Computed values

Compound & Symmetry & Case & Theory & E_vac − E_VBM [eV] & observed \\
\hline
hexagonal zinc telluride & P6_3mc & (11-20) slab, film thickness 8.7 Å & HSE06@PBE & 5.9 & ZnTe (phase not stated): ionisation energy = 5.76 eV (photothreshold) \\
2H-WTe2 & P63/mmc & sheet, 3 layers & HSE06@PBE & 4.7 & - \\
rock-salt MgS & Fm-3m & (001) surface, 10.4 Å film & DFT (PBEsol) & 5.6 & - \\
InAlO3 & R3m & (11-20) surface, 8.1 Å film & WC & 6.6 & - \\
GeBr2 & - & sheet & DFT (PBEsol) & 6.4 & - \\
Ga2AlSb3 & Imm2 & (010) surface, 13.0 Å film & RPBE & 4.4 & - \\
NaCl-type rubidium bromide & - & (001) slab, film thickness 13.6 Å & DFT (PBEsol) & 5.9 & - \\
B1 yttrium nitride & - & (001) slab, film thickness 14.7 Å & DFT (PBEsol) & 3.3 & - \\